{"compound": "Li4PdCd", "space_group": "Cmcm", "method": "r²SCAN", "average Bader volume per Li atom [Å^3]": 3.8, "average Bader volume per Pd atom [Å^3]": 40.2, "average Bader volume per Cd atom [Å^3]": 38.9}
{"compound": "Y₄GaS₃", "space_group": "I4/mmm", "method": "r²SCAN", "real part ε1 of the complex permittivity for 633 nm light": 0.03, "Im(ε) at 633 nm": 11}
{"compound": "Mg5Sb3", "space_group": "Cm", "method": "r2SCAN+rVV10", "Sb 5s electron count per atom (filled states)": 1.8, "occupied Sb 5s band centre relative to the VBM [eV]": -9.48, "Sb 5p electron count per atom (filled states)": 4.9, "occupied Sb 5p band centre relative to the VBM [eV]": -2.55}
{"compound": "LaAlMoO₆", "space_group": "P312", "method": "r²SCAN", "⟨q_Bader⟩(La) [e]": 2.31, "⟨q_Bader⟩(Al) [e]": 2.59, "⟨q_Bader⟩(Mo) [e]": 2.90, "⟨q_Bader⟩(O) [e]": -1.30}